Simulation summary

At the G₀W₀@r2SCAN level, KTaO4H2 (space group Ama2, no. 40) shows a minimum direct band gap Eg (G0W0 on r2SCAN) of 5.58 eV and an energy difference between the lowest direct and fundamental quasiparticle gaps (G₀W₀, r²SCAN starting point) of 0.29 eV.
At the HSE06 level, AlLi3K2Se4 (space group C222, no. 21) shows a calculated minimum direct energy gap of 3.84 eV.